At the GGA-PBEsol level, corundum-type In2O3 (R-3c) (+1.5% biaxial strain in the (11-20) plane) shows a lowest optical phonon at the zone centre (negative if imaginary) of 118.6 cm⁻¹.